Simulation summary

| Compound | Space group | System | Theory | Remark | Result |
|---|---|---|---|---|---|
| chlorinated ($\bar{1}$11) facet of m-HfO$_2$ carrying 9.2 Cl per square nanometre | - | reaction Hf(SCH3)3* + Cl* + CH3SH(g) → Hf(SCH3)4* + HCl(g) at a top Hf atom (originally bonded to 4 O and 3 Cl), 1.31 nm² slab cell | r2SCAN+rVV10 | not checked against measurements; includes the strain of a crowded layer; may include a rearrangement of the surface | reaction energy of the ligand's uptake 0.65 eV |
| clean (110)-oriented GaAs surface | - | C atom (bonded to 3 H and Al; one of 2 alike) of intact adsorbed AlMe3, adsorbed at an areal density of 0.74/nm² | r2SCAN on r2SCAN+rVV10 geometries | - | Bader charge of C (ground state) -0.72 e; Bader charge of C (with the core hole, counting its charge) -1.37 e; adsorbate's gain of Bader electrons with the core hole (which overstates the charge transfer) 0.20; range of the initial-state C 1s shifts over the like atoms (highest less lowest) 0.11 eV |
| amorphous InZnO_x (In/Zn = 1/2) | - | Zn atom (neighbours O at 1.91, 1.98, 2.02 and 2.10 Å; nearest metal In at 2.91 Å; 2.51 Å from the defect) at an O vacancy (charge +2; the missing O was bonded to 1 In and 3 Zn; nearest metals Zn at 2.5 Å, In at 2.8 Å, Zn at 2.9 Å, Zn at 3.0 Å and Zn at 3.1 Å) | DFT-r2SCAN | not checked against measurements; a learned potential made the glass; without the cell's charged background, about 0.2 eV higher per unit of positive charge; with the core hole its sign may differ | initial-state Zn 1s binding-energy shift (relative to its element's mean in the defect-free film) 0.53 eV; initial-state Zn 1s binding-energy shift (relative to the same atom without the defect) 0.63 eV |
| outward N migration at the Si-terminated MoSi$_2$(10$\bar{1}$1) surface (hexagonal phase) | - | initial state: most stable site 2.15–4.3 Å deep, final state: most stable subsurface site down to 2.15 Å, moving atom: the most weakly adsorbed of 4 N per cell (5.6 nm⁻²), others remain adsorbed | RPBE + harmonic transition-state theory on rescaled rev-vdW-DF2 geometries and vibrations | not checked against measurements; the layer reconstructs the surface, and other reconstructions may be lower; a lower route may have been missed | log10 of the rate constant in s⁻¹ (200 °C) 6.7; log10 of the rate constant in s⁻¹ (300 °C) 7.8; log10 of the rate constant in s⁻¹ (400 °C) 8.6 |
| tungsten trioxide | P2$_1$/c, No. 14 | substitutional Ir on the W site (Ir$_{\mathrm{W}}$) | DFT-r2SCAN | - | Bader charge of the Ir atom (defect charge +3) 2.75 e; Bader charge of the Ir atom (defect charge +2) 2.64 e; Bader charge of the Ir atom (defect charge +1) 2.54 e; Bader charge of the Ir atom (defect charge 0) 2.42 e; Bader charge of the Ir atom (defect charge -1) 2.27 e; Bader charge of the Ir atom (defect charge -3) 1.96 e |
| RhCl(CO)$_2$ adsorbed on the Rh(100) surface | - | - | detailed balance with unit sticking on optB88-vdW//rev-vdW-DF2 | the same calculation in rev-vdW-DF2 missed its lab check on binding energies; some starts fell apart, so it may be short-lived | log10 of the desorption rate constant in s⁻¹ (200 °C) -24.1; log10 of the desorption rate constant in s⁻¹ (300 °C) -16.9; log10 of the desorption rate constant in s⁻¹ (400 °C) -11.8 |
| step CH$_3$OH* + Cl* → CH$_3$O* + HCl* on Mo(110) with a preadsorbed Cl coverage of 8.9 nm⁻² | - | slab cell with a surface area of 1.12 nm² | RPBE//rev-vdW-DF2 | not checked against measurements; the layer rearranges into a higher form than its reference, and a lower one may exist | reaction energy (each species adsorbed separately) 0.09 eV |
| a parallel bilayer of GaSe-type AlSe on GaSe sliding from AbbA BccB to AbbA CaaC stacking | - | sites lettered from the bottom, anions in capitals, strained to a common lattice | rev-vdW-DF2 | not checked against measurements; sensitive to the choice of valence shells | interlayer binding energy (in AbbA CaaC stacking) 15.85 meV/Å²; sliding barrier (out of AbbA CaaC stacking) 14.12 meV per unit cell; sliding barrier per area (out of AbbA CaaC stacking) 1.148 meV/Å²; sliding barrier (out of AbbA BccB stacking) 13.57 meV per unit cell; peak interlayer shear stress (out of AbbA CaaC stacking) 265 MPa |
| excess sulfur atom in a-WN | - | in one cell, at the highest saddle of the easiest endless path, with nearby atoms N 2.31, W 2.33, W 2.36, N 2.39, W 2.42, N 2.57, N 2.59, W 2.64, W 2.84 Å away, without zero-point energy | PBEsol on rescaled r2SCAN geometries | not checked against measurements; an unconverged hop may be higher; for H in metallic glasses such barriers are mostly above the measured ones; a learned potential made the glass | activation energy of permeation (per atom, from triplet S2 gas) 2.95 eV; activation energy of diffusion 4.24 eV |
| perovskite CaTiO$_3$ supercell of 8 formula units with 1 Ti replaced by Mg and another 1 by W | - | stress-free P1 cell, most stable ordering found, pseudocubic frame with a ≤ b ≤ c, single-domain state at 0 K, strain held fixed | DFT-PBEsol | the same calculation in r2SCAN+rVV10 missed its lab check; the cell is polar, so this may be a frozen ferroelectric's response; r2SCAN+rVV10 overestimates undoped CaTiO3's permittivity | permittivity between fields of ±1 MV/cm (along b) 151; polarization induced by 1 MV/cm (along b, in the stiffer sense) 13.03 μC/cm²; energy density stored at 1 MV/cm (along b, in the stiffer sense) 4.58 J/cm³; polarization induced by 1 MV/cm (along b, in the softer sense) 13.59 μC/cm²; energy density stored at 1 MV/cm (along b, in the softer sense) 4.57 J/cm³ |
| ordered Hf$_{0.5}$Zr$_{0.5}$O$_2$ | Pc, No. 7 | Ta–Sr complex (Ta$_{\mathrm{Hf}}$–Sr$_{\mathrm{Hf}}$), polar orthorhombic phase, Hf and Zr in alternate (001) planes, charge 0, spin 1/2, about C1 symmetry, nucleus: Zr with 7 O at 2.03 to 2.29 Å, 4.01 Å from the atom with the most spin | PBEsol on HSE06 geometries | this charge is never the stable one; the isotropic part is numerically unsure by about 3 MHz; the isotropic part lacks core polarization | isotropic ⁹¹Zr hyperfine coupling a -11.2 MHz |
| reaction Al(CH3CH(CH2)CH3)3* → Al(CH3CH(CH2)CH3)2* + CH3CH(CH2)CH3* on Al/Sc-terminated Al3Sc(111) precovered with 2.5 (Cp) per nm² | - | slab cell with a surface area of 2.03 nm² | harmonic transition-state theory on optB88-vdW//rev-vdW-DF2 | the same calculation in rev-vdW-DF2 missed its lab check on clean surfaces' barriers; the surface itself rearranges; any barrier to entering the layer is left out; may be too fast, as any rise to the separated fragments isn't counted | log10 of the reaction probability per collision from the gas (300 °C, if the layer doesn't block it) -3.8 |